Computed values

| Crystal | Space group | System | Method | Volume [Å³ per atom] |
|---|---|---|---|---|
| Cu2MnPbTe4 | I-42m | 4 GPa | DFT (PBEsol) | 26.8 |
| Hg2AsI | R3m | - | PBEsol+D3 | 32.2 |